compound	space group	system	functional	remark	result
F2 Mo3 N16 Sc15	P-1, triclinic	close pair	r²SCAN	-	mean density of states in a window of roughly ±0.4 eV centred on EF 0.279 states/eV per atom; E_int of the pair (< 0 for attraction) 0.659 eV
NbMo2Se4Te2	-	Bi substituting for Mo (next to 6 Se) in a sheet, 1 in 6	r²SCAN+rVV10	-	mean density of states in a window of roughly ±0.4 eV centred on EF 0.451 states/eV per atom
TaVFe4	F-43m	-	PBEsol+SOC	doubtful	mean density of states in a window of roughly ±0.4 eV centred on EF 1.326 states/eV per atom; largest orbital moment magnitude on any atom 0.093 Bohr magnetons
ScFeCo2C	P4/mmm	Ni substituting for Co, 1 in 12	PBEsol	-	mean density of states in a window of roughly ±0.4 eV centred on EF 0.664 states/eV per atom; spin polarization near the Fermi level -22.68 %; total magnetic moment per cell 4.975 Bohr magnetons; largest local magnetic moment (spin contribution) 0.471 Bohr magnetons
Se4 Ti5	I4/m, tetragonal	I-for-Se substitution, 1 in 12	HSE06	-	mean density of states in a window of roughly ±0.4 eV centred on EF 0.517 states/eV per atom
As3 Ge1 Ir4 La2	P-4m2, tetragonal	Sn-for-Ge substitution, 1 in 4	vdW-DF-C09	-	mean density of states in a window of roughly ±0.4 eV centred on EF 0.562 states/eV per atom
Al4 Ca2 Cu1 Ga3	C222, orthorhombic	-	r²SCAN+SOC	-	mean density of states in a window of roughly ±0.4 eV centred on EF 0.249 states/eV per atom
Al3 Pd4 Ti1	R-3m, rhombohedral	neutral vacancy on the Al sublattice (site 2 of 2), 32-atom cell	r²SCAN	-	mean density of states in a window of roughly ±0.4 eV centred on EF 0.510 states/eV per atom
Mo1 Nb3 Ta1	P-1, triclinic	Bi-for-Ta substitution, 1 in 6	HSE06	-	mean density of states in a window of roughly ±0.4 eV centred on EF 0.797 states/eV per atom
Ca2 N1 P3 Sn1 Zr1	Pm, monoclinic	-	r²SCAN	-	mean density of states in a window of roughly ±0.4 eV centred on EF 0.116 states/eV per atom; energy relative to the composition-weighted average of Ca₂ZrSnN₄ and Ca₂ZrSnP₄ in their P2/m forms 70.16 meV per atom
Cu5 Pt2 Zn1	Pbam, orthorhombic	Ga-for-Cu substitution (site 3 of 3), 1 in 20	HSE06	-	mean density of states in a window of roughly ±0.4 eV centred on EF 0.165 states/eV per atom
O8 Ru3 Sr2	C2/m, monoclinic	-	r²SCAN	-	mean density of states in a window of roughly ±0.4 eV centred on EF 0.280 states/eV per atom; spin polarization near the Fermi level -89.45 %; largest local magnetic moment (spin contribution) 1.307 Bohr magnetons
Ag2 Al2 La1	Cmme, orthorhombic	Au-for-Ag substitution (4-fold site), 1 in 12	PBEsol	-	mean density of states in a window of roughly ±0.4 eV centred on EF 0.600 states/eV per atom
Ga1 Si2 Y2	P4/mbm, tetragonal	neutral Y-on-Ga antisite, 30-atom cell	HSE06	-	mean density of states in a window of roughly ±0.4 eV centred on EF 0.327 states/eV per atom
enargite-type Cu₃SbS₄	-	Ge-for-Sb substitution, 1 in 4	r²SCAN	-	mean density of states in a window of roughly ±0.4 eV centred on EF 0.291 states/eV per atom
Au1 Mg6 Zn1	C2/m, monoclinic	-	r²SCAN	-	mean density of states in a window of roughly ±0.4 eV centred on EF 0.313 states/eV per atom